First-principles data

r²SCAN gives interstitially incorporated La in amorphous HfSiO4 (total charge +1, EF halfway between the band edges, sample mean over cells with the metal at each cell's lowest-energy site) (remark: not checked against measurements; a learned potential made the glass; charge or spin leaves the guest in some cells) a solution energy with bulk lanthanum as the reference state of -3.21 eV and a solution energy (atomic La reference) of -7.14 eV.

RPBE on r2SCAN geometries predicts that substitutional Y on the Al site in tetragonal TiAl3 (space group I4/mmm, No. 139) (most stable of the symmetry-inequivalent sites, chemical-potential limits from the pure elements or the onset of spontaneous vacancies, other compounds neglected) (remark: not checked against measurements) has a dissolution energy of Y from bulk Y (Ti-rich) of 0.83 eV and a dissolution energy of Y from bulk Y (Al-rich) of 1.34 eV.

r2SCAN+rVV10 gives one HCl molecule in SiO2 glass of ordinary density modelled by the bond-switching method (guest in the most stable position of one cell, its centre 2.74 Å from the nearest atom of the empty glass, nearest guest–host pair H–O at 1.74 Å) (remark: not checked against measurements; the glass is a bond-switching model) a solution energy E_sol (gas-phase reference, negative = bound) of -0.38 eV and a zero-point correction to the dissolution energy of 0.06 eV.

PBEsol on rescaled r2SCAN geometries gives B trapped at a vacancy of Ta in TaN (space group P-62m) (the lowest of the inequivalent Ta sites, B next to 2 N, including the vacancy's formation, B taken from α-rhombohedral B, removed Ta referred to the pure element) (remark: not checked against measurements) a dissolution energy neglecting zero-point vibrations of 3.93 eV.

r2SCAN+rVV10 on rescaled r2SCAN geometries gives O bound to the C vacancy in orthorhombic Mo2C (space group Pbcn, No. 60) (O coordinated by 6 Mo, vacancy formation energy included, O from H2O releasing H2, removed C referenced to elemental C) (remark: not checked against measurements) a dissolution energy neglecting zero-point vibrations of 1.60 eV and an E_sol incl. r2SCAN ZPE of 1.37 eV.

PBEsol on r2SCAN geometries predicts that Zr on Mo's site in Mo3Al (space group Pm-3n) (remark: not checked against measurements) has a solution energy of Zr relative to bulk Zr and bulk Mo of 0.22 eV.

r²SCAN gives Sc on Si's site in MoSi2 (space group I4/mmm) (rich limits set by the pure elements or spontaneous vacancies, ignoring other compounds) (remark: not checked against measurements; may not be converged with the cell's size) a dissolution energy of Sc from bulk Sc (Mo-rich) of 0.39 eV and a dissolution energy of Sc from bulk Sc (Si-rich) of 1.09 eV.

PBEsol on r2SCAN geometries gives substitutional Bi on the Nb site in trigonal Nb2N (space group P-31m, No. 162) (remark: not checked against measurements) a solution energy of Bi relative to bulk Bi and bulk Nb of 4.69 eV.

PBEsol on r2SCAN geometries predicts that substitutional Ge on the Ta site in tetragonal Ta4N5 (space group I4/m, No. 87) (remark: not checked against measurements) has a solution energy of Ge relative to bulk Ge and bulk Ta of 4.58 eV.

RPBE on r2SCAN geometries predicts that Mn on Ru's site in RuTi (space group Pm-3m) (remark: not checked against measurements) has a solution energy of Mn relative to bulk Mn and bulk Ru of 0.72 eV.

r2SCAN+rVV10 on rescaled r2SCAN geometries gives C bound to the B vacancy in hexagonal ZrB2 (space group P6/mmm, No. 191) (C coordinated by 3 B, vacancy formation energy included, C from CH4 releasing H2, removed B referenced to elemental B) (remark: not checked against measurements) a dissolution energy neglecting zero-point vibrations of 3.01 eV and an E_sol incl. r2SCAN ZPE of 2.44 eV.

PBE0-D3(BJ) on r2SCAN+rVV10 geometries gives one N2 molecule in amorphous GeSe2 (at one cell's lowest site, centred 1.89 Å from the nearest atom of the undisturbed glass, closest contact N to Se 3.34 Å) (remark: not checked against measurements; a learned potential made the glass; counted from a lower form of the glass) a solution energy E_sol (gas-phase reference, negative = bound) of -0.22 eV.

RPBE on r2SCAN geometries predicts that substitutional Na on the Ni site in orthorhombic Ni2Si (space group Pnma, No. 62) (lowest-energy inequivalent site) (remark: not checked against measurements) has a solution energy of Na relative to bulk Na and bulk Ni of 2.62 eV.

RPBE on r2SCAN geometries gives substitutional Cd on the C site in cubic HfC (space group Fm-3m, No. 225) (Δμi ≤ 0 and vacancy E_f ≥ 0 as the only bounds on the rich limits, no limits from other compounds) (remark: not checked against measurements) a dissolution energy of Cd from bulk Cd (Hf-rich) of 4.78 eV and a dissolution energy of Cd from bulk Cd (C-rich) of 5.90 eV.

PBEsol on r2SCAN geometries predicts that Al on Nb's site in NbB2 (space group P6/mmm) (remark: not checked against measurements) has a solution energy of Al relative to bulk Al and bulk Nb of 2.38 eV.

r²SCAN predicts that an extra Ir atom in densified amorphous SiO2 (charge -1, Fermi level at mid-gap, mean over cells' lowest sites) (remark: not checked against measurements; the glass is a bond-switching model) has a solution energy with bulk iridium as the reference state of 5.52 eV and a solution energy (atomic Ir reference) of -1.59 eV.

RPBE on rescaled r2SCAN geometries predicts that an O interstitial defect in trigonal Ta2C (space group P-3m1, No. 164) (preferred site, O from H2O with H2 evolution) (remark: not checked against measurements) has a dissolution energy neglecting zero-point vibrations of 0.72 eV and an E_sol incl. r2SCAN ZPE of 0.55 eV.

HSE06 on r2SCAN geometries gives a-SiO2 with one OH per six Si and one extra Y atom (total charge +3, EF halfway between the band edges, sample mean over cells with the metal at each cell's lowest-energy site) (remark: not checked against measurements; the glass is a bond-switching model) a solution energy (atomic Y reference) of -5.25 eV.

optB86b-vdW on r2SCAN geometries predicts that substitutional Os on the B site in hexagonal TiB2 (space group P6/mmm, No. 191) (remark: not checked against measurements; may not be converged with the cell's size) has a solution energy of Os relative to bulk Os and bulk B of 8.17 eV.

r²SCAN predicts that substitutional Mn on the P site in hexagonal MoP (space group P-6m2, No. 187) (remark: not checked against measurements) has a solution energy of Mn relative to bulk Mn and bulk P of 3.05 eV.

RPBE on r2SCAN geometries gives Re on Si's site in NbSi2 (space group P6222) (remark: not checked against measurements) a solution energy of Re relative to bulk Re and bulk Si of 2.41 eV.

r²SCAN predicts that Au on Si's site in RuSi (space group Pm-3m) (remark: not checked against measurements; may not be converged with the cell's size) has a solution energy of Au relative to bulk Au and bulk Si of 2.73 eV.

r2SCAN+rVV10 on rescaled r2SCAN geometries predicts that interstitial S in Mo3Si (space group Pm-3n) (most stable site, S taken from S2 gas) (remark: not checked against measurements) has a dissolution energy neglecting zero-point vibrations of 4.94 eV and an E_sol incl. r2SCAN ZPE of 5.00 eV.

PBE0-D3(BJ) on r2SCAN+rVV10 geometries gives one NH3 molecule in a-SiOₓ (x = 1.75, Si40O70 model) (guest in the most stable position of one cell, its centre 2.49 Å from the nearest atom of the empty glass, nearest guest–host pair H–O at 2.21 Å) (remark: not checked against measurements; the glass is a bond-switching model) a solution energy E_sol (gas-phase reference, negative = bound) of -0.65 eV.